Simulation summary

r²SCAN run on Ce4CmO10 (I4/mmm, #139) finished: electron density of states mass = 4.1 m_e, effective density of conduction states at 300 K = 2.1e+20 per cm³, distance to the next conduction band of its spin = 1.36 eV, hole mass = 1.8 m_e, hole density of states mass = 4.0 m_e, effective density of valence states at 300 K = 2e+20 per cm³
r2SCAN+U run on Cd2FeNpO6 (P-1) finished: sizes of spin moments (with spin-orbit coupling, Fe) = 3.39 μB, sizes of spin moments (with spin-orbit coupling, Np) = 1.06 μB, net spin moment (with spin-orbit coupling) = 4.94 μB per formula unit
r2SCAN+rVV10 run on C15H11N3O3 (Cc) finished: electrons per atom (filled shells, C 2p) = 2.7, band centre from the valence band top (filled shells, C 2p) = -4.94 eV, electrons per atom (filled shells, H 1s) = 0.6, band centre from the valence band top (filled shells, H 1s) = -6.66 eV, electrons per atom (filled shells, O 2p) = 4.5, band centre from the valence band top (filled shells, O 2p) = -3.84 eV
r2SCAN+rVV10 run on NiPdSe4 (P2/m, #10) finished: absorption of a small sphere in water (400 to 700 nm) = 16 μm²/μm³, absorption of a small sphere in water (700 to 1350 nm) = 4.2 μm²/μm³
r2SCAN shifted to the HSE06 gap run on Tl2Sr3O6 (Pbam, #55) finished: refractive index at 589 nm (along a) = 2.32, refractive index at 589 nm (along b) = 2.41, refractive index at 589 nm (along c) = 2.30
r²SCAN run on Hf4RhAl (I422) finished: absorption of a small sphere in water (400 to 700 nm) = 17 μm²/μm³, absorption of a small sphere in water (700 to 1350 nm) = 3.8 μm²/μm³
r²SCAN run on SrCaAl2Si2N6 (P1) finished: hole mass (at 27° from c) = 0.64 m_e, hole mass (at 27° from the normal to the ac plane) = 1.9 m_e, hole mass (at 7° from the normal to the bc plane) = 4.9 m_e
r²SCAN run on YScAg2 (P4/mmm, #123) finished: volume = 21.8 Å³/atom
r²SCAN run on Ni4RhCu3 (P2/c, #13) finished: nearest neighbours (Ni–Cu) = 2.46 Å, nearest neighbours (Ni–Ni) = 2.48 Å, nearest neighbours (Ni–Rh) = 2.51 Å
r2SCAN shifted to the HSE06 gap run on Sr2H3Cl (P-3m1, #164) finished: refractive index at 589 nm (across c) = 2.01, refractive index at 589 nm (along c) = 1.93
r2SCAN+U run on Ag2CuMnO4 (P2/m) finished: Neel temperature = 47 K, mean field temperature = 98 K, Curie Weiss temperature = 89 K, magnon bandwidth = 39 meV, fastest magnon speed = 1.3 km/s, slowest magnon speed = 1.0 km/s
r²SCAN run on La2Ni3Si (Fmmm, #69) finished: volume = 19.8 Å³/atom
r2SCAN+rVV10 run on Y5Te3 (P63/mcm, #193) finished: unscreened plasma energy of free electrons = 2.82 eV, least unscreened plasma energy over polarisations = 2.27 eV, lowest plasmon = 15.52 eV, plasmonic quality −ε1/ε2 at 633 nm = 0.32, sunlight absorbed by an opaque piece = 44 %, daylight through a 10 nm film = 39 %
HSE06 run on double perovskite Sr2ZnWO6 (P21/c, #14) finished: calculated least direct gap = 4.77 eV, calculated band gap with spin-orbit coupling = 4.50 eV, calculated least direct gap with spin-orbit coupling = 4.63 eV
r2SCAN+rVV10 run on Cu(SCN)2 (P-1, #2) finished: elastic constant (C11) = 25.5 GPa, elastic constant (C12) = 17.0 GPa, elastic constant (C13) = 10.6 GPa, elastic constant (C22) = 138 GPa, elastic constant (C23) = 9.4 GPa, elastic constant (C33) = 23.7 GPa
r²SCAN run on Y2PtB10 (Pbam, #55) finished: elastic constant (C11) = 344 GPa, elastic constant (C12) = 189 GPa, elastic constant (C13) = 58.0 GPa, elastic constant (C22) = 353 GPa, elastic constant (C23) = 55.6 GPa, elastic constant (C33) = 466 GPa